First-principles data

clean (0001) surface of ruthenium, reaction Ru(acac)3 → C15H20O6Ru* + H* (by C-H scission; Ru(acac)3 = tris(acetylacetonato)ruthenium) at a full inhibitor layer of acetic acid (bound by AcOH → C2H3O2* + ½ H2; 7.6 per nm²), 1.57 nm² surface unit cell, gas-phase pressure of 10 Pa; transition-state theory on rev-vdW-DF2//r2SCAN+rVV10 (remark: not checked against measurements; a higher saddle may lie on the way; the inhibitors move aside, over an unknown barrier; with estimated vibrations); Arrhenius activation energy of the reaction from the adsorbed state (250 °C): 2.62 eV; log10 of the rate constant of the reaction from the adsorbed state in s⁻¹ (250 °C): -16.2; log10 of the reaction probability per collision (250 °C): -31.4
O-precovered W(110) (θ = 0.5 ML, threefold hollows, 2×1 structure), reaction HfCl4 → HfCl3* + Cl* at a full inhibitor layer of (dimethylamino)trimethylsilane (bound by SiMe3(NMe2) → SiC3H9* + C2H6N*; 1.2 per nm²), less one molecule per cell,, 1.70 nm² surface unit cell, gas-phase pressure of 10 Pa; transition-state theory on rev-vdW-DF2//r2SCAN+rVV10 (remark: not checked against measurements; with estimated vibrations); Arrhenius activation energy of the reaction from the adsorbed state (250 °C): 0.10 eV; log10 of the rate constant of the reaction from the adsorbed state in s⁻¹ (250 °C): 12.1; log10 of the reverse rate constant in s⁻¹ (250 °C): 12.1; log10 of the forward rate per site in s⁻¹, ignoring the reverse reaction (250 °C): 4.1
non-crystalline SiO2 with 4.1 surface OH groups per square nanometer, reaction [C6H5O]* + Ru(EtCp)2 → EtCp* + [C6H5O]Ru(EtCp) (Ru(EtCp)2 = bis(ethylcyclopentadienyl)ruthenium) at a full inhibitor layer of phenol (bound by phenol + OH* → C6H5O* + H2O; 4.1 per nm²), 1.45 nm² surface unit cell, gas-phase pressure of 10 Pa; transition-state theory on ωB97M-V//r2SCAN+rVV10 (remark: not checked against measurements; from a constrained structure, not a true saddle; one patch of a glass that a learned potential made; the slab has a lower form; with estimated vibrations); Arrhenius activation energy of the reaction from the adsorbed state (250 °C): 5.75 eV; log10 of the rate constant of the reaction from the adsorbed state in s⁻¹ (250 °C): -44.4; log10 of the reaction probability per collision (250 °C): -53.3
non-crystalline HfO2 with 6.7 surface OH groups per square nanometer, reaction O-H* + ZnEt2 → O-ZnEt* + C2H6 (ZnEt2 = diethylzinc), 1.19 nm² surface unit cell, gas-phase pressure of 10 Pa; transition-state theory on r2SCAN+rVV10 (remark: this method missed its lab check on sticking probabilities; one patch of a glass that a learned potential made); Arrhenius activation energy of the reaction from the adsorbed state (250 °C): 0.51 eV; log10 of the prefactor of the reaction from the adsorbed state in s⁻¹ (250 °C): 12.0; log10 of the rate constant of the reaction from the adsorbed state in s⁻¹ (250 °C): 7.0; log10 of the reverse rate constant in s⁻¹ (250 °C): -3.5; log10 of the reaction probability per collision (250 °C): -0.8
TiN(111) with a full layer of O in the places of the next N, and H on one O in three, carrying the product of O-H* + WF6 → O-WF5* + HF, reaction WF5* + H2 → WHF4* + HF, 0.93 nm² surface unit cell, gas-phase pressure of 10 Pa; transition-state theory on optB88-vdW//r2SCAN+rVV10 (remark: not checked against measurements); Arrhenius activation energy of the reaction from the adsorbed state (250 °C): 1.98 eV; log10 of the rate constant of the reaction from the adsorbed state in s⁻¹ (250 °C): -9.3; log10 of the reverse rate constant in s⁻¹ (250 °C): 5.9; log10 of the reaction probability per collision (250 °C): -21.3
clean (111) surface of copper, reaction Al(iBu)3 → C12H26Al* + H* (by C-H scission; Al(iBu)3 = triisobutylaluminium) at a full inhibitor layer of aniline (bound by aniline → C6H6N* + ½ H2; 5.4 per nm²), less one molecule per cell,, 1.48 nm² surface unit cell, gas-phase pressure of 10 Pa; transition-state theory on rev-vdW-DF2//r2SCAN+rVV10 (remark: not checked against measurements; with estimated vibrations); Arrhenius activation energy of the reaction from the adsorbed state (250 °C): 1.62 eV; log10 of the rate constant of the reaction from the adsorbed state in s⁻¹ (250 °C): -2.3; log10 of the reverse rate constant in s⁻¹ (250 °C): 7.6; log10 of the reaction probability per collision (250 °C): -16.8
non-crystalline Si3N4 with 4.3 surface NH2 and 4.3 surface NH per square nanometer, reaction N-H* + Ru(acac)2(CO)2 → N-Ru(acac)(CO)2* + Hacac (Ru(acac)2(CO)2 = bis(acetylacetonato)dicarbonylruthenium), 2.33 nm² surface unit cell, gas-phase pressure of 10 Pa; transition-state theory on r2SCAN+rVV10 (remark: this method missed its lab check on sticking probabilities; its edge-sharing tetrahedra may be unusually reactive; one patch of a glass that a learned potential made; the saddle may be that of another motion; the slab has a lower form); Arrhenius activation energy of the reaction from the adsorbed state (250 °C): 1.39 eV; log10 of the prefactor of the reaction from the adsorbed state in s⁻¹ (250 °C): 12.5; log10 of the rate constant of the reaction from the adsorbed state in s⁻¹ (250 °C): -0.9; log10 of the reverse rate constant in s⁻¹ (250 °C): 10.4; log10 of the reaction probability per collision (250 °C): -12.2
hydroxylated rutile SnO2 (110) slab with 4.7 terminal OH/nm² and 4.7 bridging OH/nm², reaction Ru(dmbd)(CO)3 → Ru(dmbd)(CO)2* + CO (Ru(dmbd)(CO)3 = tricarbonyl(2,3-dimethylbutadiene)ruthenium), 1.29 nm² surface unit cell, gas-phase pressure of 10 Pa; transition-state theory on optB88-vdW//r2SCAN+rVV10 (remark: r2SCAN+rVV10 missed its lab check on sticking probabilities; sensitive to the slab's thickness); Arrhenius activation energy of the reaction from the adsorbed state (250 °C): 1.20 eV; log10 of the rate constant of the reaction from the adsorbed state in s⁻¹ (250 °C): 1.5; log10 of the reverse rate constant in s⁻¹ (250 °C): 12.9; log10 of the reaction probability per collision (250 °C): -9.6